Computed values

Q: What does BLYP give for the (11-20) facet of Cu<sub>2</sub>AsCl in P3m1, #156 (5.0 Å film) (remark: doubtful: it includes the strain energy of another functional's geometry)?
A: The surface energy per unit area is 0.04 J/m2.

Task: estimate the HSE06 result for a (100) film of AuGeTe<sub>4</sub> (about 10 Å thick (on the ordered crystal's own axes)).
Answer: density of states within about 0.2 eV of the Fermi energy 0.542 states/eV per atom

Q: What does SG4 give for PdPtIn<sub>2</sub>F<sub>12</sub> in C2/m, #12 (remark: doubtful: it includes the strain energy of another functional's geometry)?
A: The mixing enthalpy with respect to C2/m PtInF<sub>6</sub> and C2/m PdInF<sub>6</sub> is -18.79 meV per atom.

Task: estimate the r2SCAN+D3(BJ) result for a substitutional niobium impurity at the gallium site in chalcopyrite AGSe in I-42d, #122 (1 in 8) (remark: doubtful: it includes the strain energy of another functional's geometry).
Answer: ΔE<sub>sub</sub> 0.99 eV